First-principles data

α-cristobalite SiO2(101) with a single-silanol density of 4.9 nm⁻², reaction O-H* + SiMe4 → O-SiMe3* + CH4 (first ligand exchange), 1.63 nm² cell; transition-state theory on HSE06-D3(BJ)//r2SCAN+rVV10 with a CCSD(T) cluster correction (remark: r2SCAN+rVV10 missed its lab check on barriers); log10 reaction rate (s⁻¹ per free site, from the gas, 1 Torr, 100 °C) -20.4; log10 reaction rate (s⁻¹ per free site, from the gas, 1 Torr, 200 °C) -15.9; log10 reaction rate (s⁻¹ per free site, from the gas, 1 Torr, 300 °C) -12.9; log10 reaction rate (s⁻¹ per free site, from the gas, 1 Torr, 400 °C) -10.8; base-10 logarithm of the forward reaction rate constant (s⁻¹) from the adsorbed complex at 100 °C -15.6; base-10 logarithm of the forward reaction rate constant (s⁻¹) from the adsorbed complex at 200 °C -9.9
otherwise H-terminated Ge(110), band of the bend of GeH bonded to three Ge (6 modes per cell) at the reacting site after the step Si2H6(g) → Si2H5* + H* (at two bonded surface atoms (bare Ge and bare Ge)), 1.4 nm² cell; r2SCAN+rVV10 (remark: not checked against measurements; the product may have lower forms); integrated IR absorption intensity per cell, polarised along the surface normal 3.0 km/mol
amorphous Ga-Zn mixed oxide with a molar Ga-to-Zn ratio of 2:1, O atom (bonded to 3 Ga and 1 Zn; to 2 Ga and 1 Zn without the defect; 2.86 Å from the defect) at interstitial H (charge -1; as a hydroxyl; nearest metals Ga at 2.4 Å, Zn at 2.5 Å, Ga at 2.7 Å, Zn at 2.8 Å and Ga at 2.9 Å); HSE06 on r2SCAN geometries (remark: such values missed their lab check; a learned potential made the glass; metals trap two of the electrons; includes a lasting rearrangement of the glass); C_Q (e²qQ/h) of ¹⁷O -4.15 MHz
PH3 adsorbed on the Si-terminated (10-11) surface of hexagonal MoSi2; r2SCAN+rVV10//rev-vdW-DF2 (remark: the same calculation in rev-vdW-DF2 missed its lab check on binding energies); harmonic free energy of adsorption at 10 Pa and 200 °C 0.12 eV; harmonic free energy of adsorption at 10 Pa and 300 °C 0.37 eV; harmonic free energy of adsorption at 10 Pa and 400 °C 0.61 eV
amorphous In-Ga mixed oxide with a molar In-to-Ga ratio of 2:1, In atom (bonded to 5 O and 1 H; to 6 O without the defect; 2.05 Å from the defect) at interstitial H (charge -1; as H on metal; nearest metals In at 1.8 Å, In at 2.0 Å, In at 2.1 Å, Ga at 3.2 Å and In at 3.5 Å); HSE06 on r2SCAN geometries (remark: such values missed their lab check, which had only other elements; a learned potential made the glass; usually not the lowest form at this charge); ¹¹⁵In nuclear quadrupole coupling constant (C_Q) 333 MHz
Ti diffusion along the coincidence interface of Rh(111) with Ti-terminated TiN(111), matched at 16:13 surface cells, rotated by 13.9°, TiN strained by -0.4% and -0.4%; r2SCAN (remark: this method missed its lab check; an idealized interface; metastable, as the host can rebuild around the defect); Em of the substitutional Ti–Rh vacancy pair along [-101] 2.06 eV; Em of the substitutional Ti–Rh vacancy pair along [1-21] 2.06 eV
4H-SiC, pair made of Sc on the Si site and Be on the Si site (Sc_Si–Be_Si), 4H polytype, charge 0, spin 1/2, on the quasi-cubic site of Si and the quasi-cubic site of Si, about C1 symmetry, nucleus: Sc with 5 C at 2.12 to 2.91 Å, part of the defect, 3.79 Å from the atom with the most spin; HSE06 (remark: not checked against measurements; the sign means little, as η is near 1); nuclear quadrupole coupling constant of ⁴⁵Sc -7.08 MHz; ηQ 0.99
the gas-phase dissociative ionization e⁻ + P(NMe2)3 → P(NMe2)2 + NMe2⁺ (rearranged) + 2 e⁻; PBE0-D3(BJ)//ωB97X-D3(BJ) (remark: not checked against measurements); thermochemical reaction threshold ΔE(0 K) 8.66 eV
the gas-phase dissociation CrCp(CO)(NO)⁻ → Cr(CO)(NO) + Cp⁻; ωB97M-V//ωB97X-D3(BJ) (remark: not checked against measurements; spin-contaminated); ΔE of dissociation at 0 K 2.84 eV
H-terminated GaN(0001) apart from the reaction site, reaction In(CH3)3(g) + NH2* → NH(In(CH3)2)* + CH4(g) (exchange with a surface group; the two bonds swap partners) at a surface Ga atom, H on three top atoms in four, a neighbouring Ga bears H, 1.05 nm² cell; HSE06-D3(BJ)//r2SCAN+rVV10 (remark: not checked against measurements; a higher saddle may lie on the way; the saddle covers only a later part of the step; the saddle covers only part of the step; the surface rearranged as it relaxed); reverse activation barrier with an intermediate as starting state 0.80 eV
RuSi in Pm-3m, Cd diffusing by the vacancy mechanism, on Ru's site, paired with a vacancy of Ru; r2SCAN; Q_Bader(Cd), lowest-energy state 0.24 e; m_Cd, lowest-energy state 0 μB; relaxation volume Ω_rel of the lowest-energy state 3.4 Å3; shortest Cd-Si distance in the lowest-energy state 2.62 Å; shortest Cd-Ru distance in the lowest-energy state 2.85 Å
amorphous In-Ga-Zn oxide (In:Ga:Zn = 1:2:1), O atom (bonded to 2 In and 1 Ga; 3.13 Å from the defect) at an O vacancy with one H 2.3 Å away (charge -1; as H on metal; the missing O was bonded to 1 In, 2 Ga and 1 Zn; the metals nearest to the vacant site are Ga at 1.6 Å, In at 1.7 Å, Ga at 2.5 Å, Zn at 2.6 Å and In at 3.7 Å); LAK on r2SCAN geometries (remark: such values missed their lab check; a learned potential made the glass; metals trap two of the electrons, and in HSE06 such forms are almost never as stable as charge +1); C_Q (e²qQ/h) of ¹⁷O 3.68 MHz